DFT results

SevenNet-0 (machine-learned potential) predicts that Sr$_{2}$ZrHfS$_{6}$ (P$\bar{3}$m1, No. 164) has a C11 of 56.26 GPa, a C12 of 31.89 GPa, a C13 of 11.85 GPa, a C33 of 101.6 GPa and a C44 of -71.19 GPa. PET-MAD-S 1.6 (machine-learned potential) gives RuSi2 (Fm-3m) (on the lattice of CoSi2) a C11 of 409.7 GPa, a C12 of 364.0 GPa and a C44 of -2.49 GPa. MACE-MPA-0 (machine-learned potential) predicts that TaWAl (P$\bar{6}$m2, No. 187) (remark: doubtful: the cell is unstable against strain in DFT) has a C11 of 283.6 GPa, a C12 of 149.8 GPa, a C13 of 99.83 GPa, a C33 of 346.7 GPa and a C44 of -21.24 GPa. r²SCAN predicts that Pb (Im-3m) (remark: doubtful: the cell is unstable against strain in DFT) has a C11 of 27.08 GPa, a C12 of 51.25 GPa and a C44 of 16.40 GPa. GGA-PBE gives Ba3PBi (P63/mmc) a C11 of 37.25 GPa, a C12 of 7.99 GPa, a C13 of 6.13 GPa, a C33 of 38.01 GPa and a C44 of -12.57 GPa. GGA-PBE gives face-centered cubic Cu (remark: doubtful) a C11 of 173.0 GPa, a C12 of 120.8 GPa, a Poisson's ratio (Hill) of 0.338 and a polycrystalline longitudinal sound velocity of 4.830 km/s. Measurements on it find a C11 of 168.4 GPa (cubic, single crystal, 298 K), a C12 of 121.4 GPa (fcc), a Poisson's ratio of 0.35 (annealed) and a longitudinal speed of sound of 4760 m/s (fcc). PET-OMat-S (machine-learned potential) gives Fe4Co3Pd (Im-3m) (on the lattice of Fe4Co3Ni) a C11 of 94.74 GPa, a C12 of 103.0 GPa and a C44 of 141.3 GPa. CHGNet 0.3.0 (machine-learned potential) predicts that Na3Fe3NiO8 (R-3m) has a C11 of 55.49 GPa, a C12 of 135.8 GPa, a C13 of 26.28 GPa, a C33 of 92.12 GPa and a C44 of 18.53 GPa.